Computed values

Task: estimate the rigid-ion Morse (force field) result for magnesia (+4.5% [001]/[110] shear strain).
Answer: strain energy per atom 6.333 meV/atom and τ 4.735 GPa

Q: What does PBEsol give for ruthenium nickel silicide (RuNi<sub>3</sub>Si<sub>2</sub>) (P4mm)?
A: The calculated energy band gap is 0.00 eV.

Q: What does PET-OMat-S (machine-learned potential) give for Sc3InN4 (Pm-3m)?
A: The atomic volume is 11.9 Å3/atom.

Task: estimate the HSE06 result for AlSiSe (R-3m).
Answer: calculated energy band gap 1.75 eV

Q: What does LAK give for intermetallic V<sub>6</sub>WMo (P4/mmm)?
A: The density of states within about 0.2 eV of the Fermi energy is 1.441 states/eV per atom.

Task: estimate the r2SCAN result for Li<sub>2</sub>SiS<sub>3</sub> (Cc).
Answer: conduction-band effective mass 0.48 m_0

Task: estimate the r2SCAN result for intermetallic CaAg (Cmcm) (remark: without LO-TO splitting).
Answer: maximum zone-center phonon frequency (no LO-TO splitting) 176 1/cm

Task: estimate the r²SCAN+SOC result for CaLa2Se3 (P-3m1) (on the lattice of BaLa2Se3).
Answer: density of states within about 0.2 eV of the Fermi energy 0.446 states/eV per atom

Q: What does r2SCAN give for lanthanum copper indium oxide (LaCu<sub>2</sub>InO<sub>4</sub>) (P-3m1)?
A: The lowest q = 0 optical phonon frequency ν<sub>opt</sub> (minus sign if imaginary) is 30.20 1/cm.

Task: estimate the PBEsol result for Ga<sub>3</sub>P<sub>2</sub>Sb (Imm2).
Answer: mass density 4.823 g/cm3, mean nearest-neighbor separation 2.396 Å, cell parameter a 3.995 Å, unit-cell edge length b 11.98 Å, unit-cell parameter c 5.652 Å and mean distance between the gallium site and the 4 closest atoms 2.452 Å

Task: estimate the r2SCAN result for cesium telluride (Cs<sub>2</sub>Te<sub>5</sub>) (C2/m).
Answer: mean distance between the cesium site and the 10 closest atoms 4.044 Å

Task: estimate the PBEsol result for intermetallic MoW<sub>3</sub> (P4/mmm).
Answer: calculated energy band gap 0.00 eV

Q: What does r2SCAN give for tin germanide (SnGe) (C2/m)?
A: The mass density is 5.530 g/cm3, the mean nearest-neighbor separation is 2.562 Å, the cell parameter a is 14.30 Å, the unit-cell edge length b is 4.334 Å, the unit-cell parameter c is 7.519 Å and the lattice parameter β (conventional cell) is 99.67 deg.

Q: What does GW (G₀W₀@r²SCAN) give for mercury zinc telluride (HgZnTe<sub>2</sub>) (P-4m2) (biaxial ε<sub>∥</sub> = -1.5%, (001) plane)?
A: The calculated lowest direct bandgap is 0.803 eV.

Task: estimate the PET-MAD-S 1.6 (machine-learned potential) result for Hf2Ti3NbN6 (P-3m1).
Answer: bulk modulus B<sub>0</sub> 245 GPa

Task: estimate the PBEsol result for CsRbAu2O4 (Amm2).
Answer: atomic volume 23.0 Å3/atom

Q: What does SCAN give for cadmium zinc sulfide (CdZn<sub>2</sub>S<sub>3</sub>) (I-4m2) (biaxial ε<sub>∥</sub> = +2.25%, (001) plane)?
A: The directional harmonic mean hole mass ⟨1/m<sub>h</sub>*⟩⁻¹ is 0.396 m_0.

Task: estimate the PBEsol result for PbZn2SeTe2 (Cm) (on the lattice of PbCd2SeTe2) (remark: doubtful).
Answer: static dielectric constant ε<sub>0</sub> 14.7

Task: estimate the GW (G₀W₀@r²SCAN) result for B<sub>3</sub>As<sub>2</sub>Sb (P3m1) (biaxial ε<sub>∥</sub> = -0.75%, (10-10) plane).
Answer: calculated lowest direct bandgap 2.329 eV

Task: estimate the PBEsol result for gallium orthovanadate (I4<sub>1</sub>/a).
Answer: static dielectric constant ε<sub>0</sub> 9.8

Q: What does PBEsol give for intermetallic HfAuPtZn (F-43m)?
A: The bulk modulus B<sub>0</sub> is 176 GPa.

Task: estimate the PBEsol result for SnGe5N8 (F-43m).
Answer: directional harmonic mean hole mass ⟨1/m<sub>h</sub>*⟩⁻¹ 0.951 m_0, G<sub>VRH</sub> 137.3 GPa, Young's modulus (Voigt–Reuss–Hill average) 340.9 GPa, elastic stiffness c11 329.1 GPa and elastic stiffness c12 164.6 GPa

Q: What does r²SCAN+rVV10 give for strontium calcium oxide (SrCa<sub>2</sub>O<sub>3</sub>) (P-3m1)?
A: The atomic volume is 14.7 Å3/atom.

Q: What does rVV10 give for titanium zirconium tantalum selenide (TiZrTaSe<sub>6</sub>) (P3m1) (biaxial ε<sub>∥</sub> = -0.75%, (0001) plane) (remark: without LO-TO splitting)?
A: The maximum zone-center phonon frequency (no LO-TO splitting) is 283 1/cm.

Q: What does HSE06 give for intermetallic Ag<sub>2</sub>CuAl (P4mm)?
A: The density of states within about 0.2 eV of the Fermi energy is 0.229 states/eV per atom and the mean Fermi velocity ⟨v<sub>F</sub>⟩ is 10.84 10⁵ m/s.

Q: What does revTPSS give for In2Al4N5P (P3m1) (on the lattice of Ga2Al4N5P)?
A: The density of states within about 0.4 eV of the Fermi energy is 0.063 states/eV per atom.

Q: What does rVV10+SOC give for Re3S3Se2Te (P3m1)?
A: The density of states within about 0.2 eV of the Fermi energy is 0.885 states/eV per atom, the largest single-site spin moment (m<sub>max</sub>) is 0.392 μ_B and the max. abs. orbital moment on a single atom is 0.169 μ_B.

Q: What does LDA give for tantalum vanadium molybdenum sulfide (TaVMoS<sub>6</sub>) (P3m1) (remark: doubtful: it includes the strain energy of another functional's geometry)?
A: The E<sub>form</sub> is -1.07 eV/atom.

Task: estimate the LDA result for Te<sub>2</sub>Se (P6<sub>3</sub>mc) (at a pressure of 1.5 GPa).
Answer: atomic volume 28.0 Å3/atom

Task: estimate the r2SCAN result for zirconium orthogermanate (I4<sub>1</sub>/a) (biaxial ε<sub>∥</sub> = +1.5%, (001) plane).
Answer: cell parameter a 4.946 Å, unit-cell parameter c 10.46 Å, mass density 5.915 g/cm3, mean nearest-neighbor separation 1.847 Å, shortest bond length from Ge to its first coordination sphere 1.782 Å and largest Ge–ligand distance in the first coordination shell 1.782 Å
As measured, unstrained ZrGeO4 (scheelite type, I41/a) has a = 4.87, c = 10.57 Å.

Task: estimate the CAM-B3LYP result for Cu<sub>2</sub>HgSiS<sub>4</sub> (Pc) (+4.5% [001]/[010] shear strain).
Answer: calculated lowest direct bandgap 4.750 eV

Q: What does r²SCAN+rVV10 give for calcium cobalt oxide (CaCo<sub>2</sub>O<sub>6</sub>) (P-31m) (uniaxial strain ε = +0.75% along [11-20]) (remark: doubtful: the cells may differ in a second way, such as a distortion that only some of them made, so their differences needn't come from the stated change)?
A: The density of states within about 0.2 eV of the Fermi energy is 0.536 states/eV per atom.